{"compound": "TaRe", "space_group": "Cmmm", "system": "-0.5% uniaxial strain along [010]", "method": "DFT (LDA)", "calculated band gap [eV]": 0.00}
{"compound": "TiCuNaN2", "space_group": "P-4m2", "method": "GW (G0W0 from LDA)", "calculated band gap [eV]": 1.71}
{"compound": "Zr4HfCN4", "space_group": "Imm2", "method": "optB88-vdW", "calculated band gap [eV]": 0.00}
{"compound": "PtSn2S2Se4", "space_group": "P3m1", "method": "r2SCAN+rVV10", "remark": "doubtful: the gap is so narrow that the bands may be crossed or inverted", "calculated band gap [eV]": 0.13}
{"compound": "ScP", "space_group": "P6_3/mmc", "method": "hybrid DFT (HSE06)", "calculated band gap [eV]": 0.00, "expt.": "ScP (Fm-3m): band gap 1.1 eV (p to d gap)"}
{"compound": "zinc-blende GaN", "space_group": "F-43m", "system": "+3% biaxial strain in the (110) plane, other dimensions held", "method": "GW (G0W0 from PBEsol)", "calculated band gap [eV]": 2.26, "expt.": "unstrained GaN (zinc-blende, F-43m): band gap 3.27 eV (approximate value)"}
{"compound": "D023 Al3Hf", "space_group": "I4/mmm", "system": "+3% biaxial strain in the (110) plane", "method": "LDA (VWN)", "calculated band gap [eV]": 0.00, "expt.": "unstrained Al3Hf (I4/mmm): band gap 0 eV (metallic, no gap)"}
{"compound": "MgGe2O5", "space_group": "Cmcm", "method": "DFT (PBE)", "calculated band gap [eV]": 2.13}